Computed values

crystal  symmetry  functional  density of states within about 0.4 eV of the Fermi level [states/eV per atom]
La2Pd3NiGa2  P3m1  DFT-r2SCAN  0.573